At the Boltzmann equation in r²SCAN level, TlCu2AsS4 [Ama2] (temperature: 300) shows a mean lattice thermal conductivity in r2SCAN at 300 K of 0.58 W/(m K), a lattice thermal conductivity in its worst direction at 300 K by the Boltzmann equation in r2SCAN of 0.54 W/(m K), a ratio of the best direction's lattice thermal conductivity to the worst's at 300 K by the Boltzmann equation in r2SCAN of 1.11, a mean width of the phonons, as a share of their frequency, at 300 K by the Boltzmann equation in r2SCAN of 7.28 % and a share of the lattice thermal conductivity that is tunnelling between modes at 300 K by the Boltzmann equation in r2SCAN of 25.55 %. According to r²SCAN, W2N3 [P63/mmc] has a net magnetic moment of 0.00 μB per atom.